crystal	symmetry	system	experiment	functional	remark	result
L12 FePd$_{3}$	Pm$\bar{3}$m	at 10 GPa	-	rev-vdW-DF2	-	volume 14 Å³/atom
chalcostibite CuSbS$_{2}$	-	(001) biaxial strain, ε = -0.8%	-	r2SCAN+D3(BJ)-ATM	-	energy relative to the unstrained cell 0.927 meV/atom; mean in-plane stress, positive in tension -0.909 GPa
MgCd$_{2}$WO$_{6}$	R3	-	-	HSE06	-	formation energy -1.9 eV/atom
Ca$_{4}$BiSe$_{2}$I	I4/mmm	-	-	WC	-	calculated band gap 1.0 eV
PtAu	Pmma	-	-	PET-OMAD-S (machine-learned potential)	-	lowest optical phonon at the zone centre (negative if imaginary) 40.41 cm⁻¹
Pt$_{3}$Cd$_{2}$	P$\bar{3}$m1	-	-	r2SCAN	-	resistivity times mean free path, ρλ (along c) 15.87 10⁻¹⁶ Ω m²
ZnGa$_{2}$Te$_{2}$Se$_{2}$	C2	-	-	PBEsol	-	formation energy -0.5 eV/atom
Ti$_{4}$NbCo	P4/mmm	[001], [100] shear strain component = +4.5%	-	HSE06	-	calculated band gap 0.0 eV
LaZn$_{3}$Ge	I4mm	-	-	PBEsol	-	volume 19 Å³/atom
4H-SiC	P6$_{3}$mc	+1.6% [11$\bar{2}$0] uniaxial strain	unstrained SiC (cubic, F-43m): smallest direct gap = 6.0 eV (300 K)	MN15-L	-	calculated smallest direct gap 3.664 eV
Mg$_{2}$SiSe$_{4}$	I$\bar{4}$2m	-	-	PBEsol	-	mean electronic relative permittivity 5.219; long-wavelength refractive index (mean over directions) 2.285; birefringence (extraordinary less ordinary index) -0.002
ZrSHCl	R3m	-	-	rVV10	-	lowest optical phonon at the zone centre (negative if imaginary) 176.2 cm⁻¹
Ti$_{3}$IrRhIn$_{3}$	P$\bar{6}$	-	-	r2SCAN	-	formation energy -0.6 eV/atom
MgTiAg$_{4}$	Cmmm	-	-	r2SCAN+SOC	-	volume 17 Å³/atom
NaSr2O6I	R-3	-	-	PBEsol	-	electron effective mass 0.58 m_e
Cd2HgZn3S6	P3m1	-2% biaxial strain in the (10-10) plane	-	PBEsol	-	calculated smallest direct gap 0.815 eV
AsSe3S2F	P1	-	-	r2SCAN+D3(BJ)	-	hole mass (harmonic mean over directions) 0.667 m_e; shear modulus (Hill average) 6.90 GPa; Young's modulus (Hill average) 17.82 GPa; highest zone-centre vibration of the computed cell 555.5 cm⁻¹; Poisson's ratio (Hill average) 0.290
InGaAl4N6	Cm	-	-	PBEsol	-	formation energy -1.0 eV/atom
KMnSe$_{2}$	I$\bar{4}$m2	-	-	HSE06	doubtful: it relaxed to a cell whose proportions differ from the given one's by over 8%	formation energy -0.9 eV/atom
NaIn$_{2}$I$_{2}$Cl	C2/c	-	-	r2SCANh	-	calculated band gap 2.2 eV
InGaAlSb3	P3m1	-	-	mBJ	-	electron effective mass 0.06 m_e
LaCuOSe	P4/nmm	-	-	PBEsol	without LO-TO splitting	highest zone-center phonon 437 cm-1
Rb$_{2}$MgI$_{4}$	I4/mmm	at the lattice parameters of Cs$_{2}$MgI$_{4}$	-	PBEsol	-	lowest optical phonon at the zone centre (negative if imaginary) 19.34 cm⁻¹; mean electronic relative permittivity 3.338; long-wavelength refractive index (mean over directions) 1.827; birefringence (extraordinary less ordinary index) -0.046
Ga4Se3S5	P1	+2.4% biaxial strain in the (001) plane, other dimensions held	-	r2SCAN	-	lowest optical phonon at the zone centre (negative if imaginary) 51.84 cm⁻¹; mean electronic relative permittivity 5.961; long-wavelength refractive index (mean over directions) 2.442